Calculated properties

Calculations on the band of the Si-O stretch of O bonded to Hf and Si (one mode per cell) at the reacting site before the step O-H* + (O)2Hf(NEtMe)2* → (O)3Hf(NEtMe)* + HNEtMe (earlier: Hf(NEtMe)4 binds at O-H and loses NEtMe as HNEtMe, then the grafted group loses NEtMe as HNEtMe to another O-H) on a-SiO<sub>2</sub> terminated by OH at an areal density of 4.1 nm⁻² (1.5 nm² cell) with GGA-PBEsol (remark: such values missed their lab check in r2SCAN+rVV10; one small patch, and a learned potential made the glass) yield a harmonic wavenumber of 934 cm-1.
Calculations on the Al<sub>Hf</sub>–N<sub>O</sub> pair in ferroelectric orthorhombic hafnium oxide (charge +3, at a 3-fold site of O, C1 symmetry, local vibrational mode: the highest of 2) with PBEsol at r2SCAN's lattice (remark: its lab check passed, but had no case like this) yield a harmonic wavenumber of 1141 cm-1.